DFT results

compound  system  theory  remark  IR intensity per cell from the dynamic dipole normal to the surface [km/mol]
β-Si3N4(0001) covered with NH2 (6.0 nm⁻²) and NH (6.0 nm⁻²)  band of the symmetric N-H stretch of NH2 bonded to Hf (the lower in wavenumber of 2 such; one mode per cell) at the reacting site after the step N-HfCl2(NH2)* + NH3 → N-HfCl(NH2)2* + HCl (earlier: HfCl4 binds at N-H and loses Cl as HCl, then NH3 replaces the grafted group's Cl with NH2, releasing HCl), cell area 1.5 nm²  PBEsol  not checked against measurements; the product may have lower forms  0.1
clean Co(0001) surface  band of the C-H stretch of CH bonded to two C and Co (2 modes per cell) at the reacting site after the step aniline → NHPh* + H* (aniline dissociates at a bond to H), cell area 0.8 nm²  r2SCAN+rVV10  not checked against measurements; the product may have lower forms  0.2
a-SiO2 terminated by OH at an areal density of 4.1 nm⁻²  band of the bend of OH bonded to Si (mixed with the Si-O stretch of OH bonded to Si; the higher in wavenumber of 2 such; one mode per cell) at the reacting site before the step O-H* + O-SiCl3* → (O)2SiCl2* + HCl (earlier: SiCl4 binds at O-H and loses Cl as HCl), cell area 1.5 nm²  PBEsol  not checked against measurements; one small patch, and a learned potential made the glass  74
bare GaN(10-10)  band of the rock of CH3 bonded to N (the 3rd highest in wavenumber of 3 such; one mode per cell) at the reacting site after the step Hf(NMe2)4 → Hf(NMe2)3* + NMe2*, cell area 1.0 nm²  PBEsol  not checked against measurements; the product may have lower forms  0.2
hydroxylated (0001) face of La2O3 in the hexagonal phase with an areal density of 10.0 OH per nm²  band of the bend of OH bonded to two La (mixed with the bend of OH bonded to three La; the 2nd highest in wavenumber of 3 such; one mode per cell) at the reacting site before the step O-H* + MoO2Cl2 → O-MoO2Cl* + HCl, cell area 1.2 nm²  r2SCAN+rVV10  not checked against measurements; one of several forms of this termination  24
Si (001) (2×1 phase, H-capped elsewhere)  band of the antisymmetric deformation of SiH3 bonded to Ge (4 modes per cell) at the reacting site after the step Si2H6(g) → SiH3* + SiH3* (at the two atoms of one dimer (bare Ge and bare Ge)), cell area 2.4 nm²  r2SCAN+rVV10  not checked against measurements; the product may have lower forms  4.6
clean Ru(0001) surface  band of the antisymmetric W-C stretch of C bonded to O and W (one mode per cell) at the reacting site before the step W(CO)5* → W(CO)4* + CO* (earlier: W(CO)6 dissociates at its bond to CO), cell area 1.0 nm²  PBEsol  not checked against measurements  0.4
a-InGaZnO4 terminated by OH at an areal density of 6.9 nm⁻²  band of the O-H stretch of weakly hydrogen-bonded OH bonded to two Zn (one mode per cell) at the reacting site before the step O-HfCl3* + H2O → O-HfCl2(OH)* + HCl (earlier: HfCl4 binds at O-H and loses Cl as HCl), cell area 1.2 nm²  PBEsol  not checked against measurements; one small patch, and a learned potential made the glass; other bonds also changed, which the equation doesn't show  33
clean Rh(111) surface  band of the antisymmetric deformation of CH3 bonded to N (the lower in wavenumber of 2 such; 2 modes per cell) at the reacting site before the step NMe2* + H* → HNMe2 (earlier: HNMe2 dissociates at a bond to H), cell area 1.0 nm²  r2SCAN+rVV10  not checked against measurements  0.0
clean Mo(110) surface  band of the antisymmetric C-H stretch of CH3 bonded to C (the highest in wavenumber of 3 such; one mode per cell) at the reacting site after the step ZnEt2 → ZnEt* + Et*, cell area 1.1 nm²  rev-vdW-DF2  not checked against measurements; the product may have lower forms  0.0
bare (0001) surface of α-Al2O3  band of the umbrella of CH3 bonded to N (3 modes per cell) at the reacting site after the step SiMe2(NMe2)2 → SiMe2(NMe2)* + NMe2*, cell area 1.4 nm²  rev-vdW-DF2  not checked against measurements; other bonds also changed, which the equation doesn't show; the product may have lower forms  0.6
Ge (001) (2×1 phase, H-capped elsewhere)  band of the twist of BH2 bonded to two Ge (mixed with the wag of H bonded to B and Ge; one mode per cell) at the reacting site after the step B2H6(g) → BH3* + BH3(g) (at the two atoms of one dimer (bare Ge and bare Ge)), cell area 2.6 nm²  rev-vdW-DF2  not checked against measurements; the product may have lower forms  0.0
clean Ir(111) surface  band of the symmetric C-H stretch of CH2 bonded to C and Zn (one mode per cell) at the reacting site after the step ZnEt2 → ZnEt* + Et*, cell area 1.0 nm²  r2SCAN+rVV10  not checked against measurements; noisy force constants; the product may have lower forms  1.3
AlN(10-10) with 1 ML OH atop surface Al and 1 ML H atop surface N (one per site)  band of the N-H stretch of weakly hydrogen-bonded NH bonded to three Al (one mode per cell) at the reacting site before the step O-H* + HfCl4 → O-HfCl3* + HCl, cell area 0.9 nm²  PBEsol  not checked against measurements  22